DFT results

With r2SCAN+rVV10, we obtain for Me3Al on the unpassivated Ni(111) surface (molecularly adsorbed at 1.20 per nm²) (remark: at best metastable, as a reacted form is lower in r2SCAN+rVV10) a length of the shortest adsorbate-to-surface Al-Ni bond of 2.37 Å, a length of the shortest adsorbate-to-surface C-Ni bond of 2.10 Å, a largest change in aluminum-carbon bond length on adsorption of 0.235 Å and a largest change in carbon-hydrogen bond length on adsorption of 0.017 Å. With rev-vdW-DF2, we obtain for the Al(C2H5)3 adsorbate on a NiAl(110) slab with Al/Ni termination and 1.8 preadsorbed C5H5 per nm² (surface cell area 1.64 nm²) a d(Al_ads–Ni_surf), shortest of 2.54 Å, a shortest bond between an Al atom of the adsorbate and an Al atom of the surface of 2.71 Å, a d(C_ads–Al_surf), shortest of 2.24 Å, a longest Al-C bond length in the adsorbate of 2.27 Å and a d_max(C-C) within the adsorbate of 1.54 Å. With r2SCAN+rVV10, we obtain for Me3Al on the unpassivated NiO(100) surface (molecularly adsorbed at 0.73 per nm²) (remark: no Hubbard U) a length of the shortest adsorbate-to-surface Al-Ni bond of 2.58 Å, a length of the shortest adsorbate-to-surface C-Ni bond of 2.26 Å, a length of the shortest adsorbate-to-surface Al-O bond of 1.83 Å, a largest change in aluminum-carbon bond length on adsorption of 0.097 Å and a largest change in carbon-hydrogen bond length on adsorption of 0.013 Å.